cubic Y2O3 (Ia-3), F on O's site next to Hf on Y's site, charge -2, spin 1, on the Y site with 6 O at a mean 2.28 Å, about C1 symmetry, nucleus: Y with 6 O at 2.24 to 2.39 Å, 3.79 Å from the atom with the most spin; r2SCAN on HSE06 geometries (remark: hardly checked against measurements for such a metal; the orbital term is left out, and may be large; the isotropic part lacks core polarization); isotropic HFCC of ⁸⁹Y: -9.60 MHz; A_dip(⁸⁹Y) (A∥ = A_iso + 2A_dip): -1.59 MHz